{"compound": "Rb4S7Sc14Se14", "space_group": "C2/m", "method": "r²SCAN", "calculated band gap [eV]": 0.00}
{"compound": "Ca4Cs4La10Te15", "space_group": "P-3m1", "method": "HSE", "calculated band gap [eV]": 0.00}
{"compound": "Cu6Ga2S3ScSi28Zr17", "space_group": "Amm2", "method": "LDA", "calculated band gap [eV]": 0.00}
{"compound": "LiS2Sc", "space_group": "Pmmn", "method": "DD-r²SCANH", "calculated band gap [eV]": 2.83}